r2SCAN with HSE06 band edges run on tetragonal Fe1 Pt1 Sn2 Ta2 in I-42d, B at the Sn position (BSn) (remark: further charges may be stable) finished: transition level above valence band (0/-1) = 0.07 eV, transition level below conduction band (0/-1) = 1.33 eV
DD-RSH-CAM run on rock-salt lead telluride in Fm-3m, La at the Pb position (LaPb) (remark: further charges may be stable) finished: transition level above valence band (+1/0) = 0.93 eV, transition level below conduction band (+1/0) = 0.00 eV
HSE run on YBi(PO4)2 in I-4m2, interstitial Bi (remark: further charges may be stable) finished: transition level above valence band (+3/+2) = 2.94 eV, transition level below conduction band (+3/+2) = 3.30 eV, transition level above valence band (+2/+1) = 3.16 eV, transition level below conduction band (+2/+1) = 3.08 eV, transition level above valence band (+1/0) = 3.98 eV, transition level below conduction band (+1/0) = 2.26 eV
HSE run on tetragonal Cd1 Mg1 Se4 Zn2 in I-42m, Tm at the Cd position (TmCd) (remark: 4f levels left out) finished: transition level above valence band (+1/0) = 2.40 eV, transition level below conduction band (+1/0) = 0.03 eV
DD-RSH-CAM run on monoclinic Bi1 Ru1 Se1 in P2_1/c, I at the Se position (ISe) (remark: further charges may be stable) finished: transition level above valence band (+1/0) = 0.83 eV, transition level below conduction band (+1/0) = 0.00 eV
r2SCAN+rVV10 with HSE06 band edges run on stannite Cu2CdSiTe4 in I-42m, H interstitial (H_{i}) finished: transition level above valence band (+1/-1) = 0.41 eV, transition level below conduction band (+1/-1) = 0.88 eV
DD-RSH-CAM run on triclinic K2Zn(H2P2O7)2·2H2O in P-1, missing O atom (VO), Wyckoff 2i, at 0.05 0.21 0.77 in direct coordinates (remark: further charges may be stable) finished: transition level above valence band (+2/0) = 5.27 eV, transition level below conduction band (+2/0) = 5.12 eV
r²SCAN run on anatase (titanium dioxide), Mg at the Ti position (MgTi) finished: transition level above valence band (0/-2) = 0.26 eV
HSE run on ZrO2 in Pca21, interstitial Cu (remark: further charges may be stable) finished: transition level above valence band (+3/+2) = 0.40 eV, transition level below conduction band (+3/+2) = 5.11 eV, transition level above valence band (+2/+1) = 2.10 eV, transition level below conduction band (+2/+1) = 3.41 eV, transition level above valence band (+1/-1) = 4.53 eV, transition level below conduction band (+1/-1) = 0.97 eV
HSE run on monoclinic O2 Sc1 Se1 Y1 in P2_1/m, N at the O position (NO), atomic position 2e: 0.97, 0.25, 0.1 finished: transition level above valence band (+1/-1) = 0.54 eV, transition level below conduction band (+1/-1) = 2.71 eV
r2SCAN with HSE06 band edges run on tetragonal perovskite strontium stannate, F at the O position (FO), 4a site at (0, 0, 0.25) finished: transition level above valence band (+1/0) = 3.46 eV, transition level below conduction band (+1/0) = 0.01 eV
r2SCAN with HSE06 band edges run on YAG (YAG) in Ia-3d, Mg at the Al position (MgAl), 16a site at (0, 0, 0) finished: transition level above valence band (0/-1) = 1.17 eV, transition level below conduction band (0/-1) = 5.09 eV
DD-RSH-CAM run on AgCu2PS4 in I-42m, interstitial S finished: transition level above valence band (+1/0) = 0.79 eV, transition level below conduction band (+1/0) = 2.15 eV, transition level above valence band (0/-2) = 2.50 eV, transition level below conduction band (0/-2) = 0.44 eV
HSE run on wurtzite gallium nitride, Al–Ca complex (AlGa–CaGa) finished: transition level above valence band (+1/0) = 0.05 eV, transition level below conduction band (+1/0) = 3.15 eV, transition level above valence band (0/-1) = 0.48 eV, transition level below conduction band (0/-1) = 2.72 eV
r2SCAN with HSE06 band edges run on NaZnPO4 in P21/c, Li on Zn's site (remark: further charges may be stable) finished: transition level above valence band (0/-1) = 1.97 eV, transition level below conduction band (0/-1) = 3.90 eV
HSE run on TiGeTe6 in C2/m, Br on Te's site, site 4i at 0.35 0 0.98 finished: transition level above valence band (+1/0) = 0.56 eV, transition level below conduction band (+1/0) = 0.00 eV